First-principles data

1. ZnCu₆Y₂ (P3̄m1): DFT-r2SCAN minimum Cu–Cu interatomic distance 2.45 angstrom, minimum copper–zinc bond distance d_min 2.54 angstrom, minimum yttrium–copper bond distance d_min 2.90 angstrom
2. Zn₃AuTi₄ (Pmma): DFT-r2SCAN magnetic moment at the Au site 0.08 μ_B
3. AgBaNaH₄ (P3m1): DFT-r2SCAN average Bader volume of Na 10.0 Å3, average Bader volume of Ba 28.0 Å3, average Bader volume of Ag 24.7 Å3, average Bader volume of H 11.5 Å3
4. Ag₂Ir₄B₃ (Amm2): DFT-r2SCAN worst-axis resistivity scaling figure of merit ρ0 × λ 42.5 ×10⁻¹⁶ Ω m²